## Hf2Ta3C3N2 (space group I4/mmm)
r²SCAN results
density: 14.11 g/cm³
cohesive energy: 8.06 eV/atom
states at Fermi level: 0.32 per eV per atom

## intermetallic MnNi4Al (space group Cmcm)
PBE results
volume: 11.6 Å³/atom

## KH3PO4F (space group P3)
r²SCAN+rVV10 results
magnetic moment: 0.00 μB/atom

## Sc5Mg3Rh2Cd2 (space group F-43m), no spin
r²SCAN results
density: 4.74 g/cm³
cohesive energy: 3.67 eV/atom
states at Fermi level: 0.685 per eV per atom

## vanadium tungsten carbide V2W3C5 (space group P-6m2)
r²SCAN results
magnetic moment: 0.00 μB/atom

## lithium iron fluoride Li5Fe3F12 (space group P1)
r²SCAN+U results
volume: 10.4 Å³/atom

## Bi2CaS3Br2 (space group R-3m)
HSE06 results
calculated least direct gap: 1.76 eV

## Ti3VC2N2 (space group I4/mmm)
r²SCAN results
magnetic moment: 0.00 μB/atom

## Mo3B2C (space group Cmmm)
r²SCAN results
density: 8.52 g/cm³
energy above competing phases: 58 meV/atom
cohesive energy: 6.49 eV/atom
states at Fermi level: 0.43 per eV per atom

## Cd2CoVO5 (space group Cc)
r²SCAN results
density: 6.38 g/cm³
energy above competing phases: 101 meV/atom
cohesive energy: 4.50 eV/atom

## matlockite-type strontium chlorofluoride
r²SCAN0 results
calculated least direct gap: 8.45 eV
density: 4.01 g/cm³
energy above competing phases: -57 meV/atom

## K2Mo3S13 (space group Cm)
r²SCAN results
formation energy: -0.70 eV/atom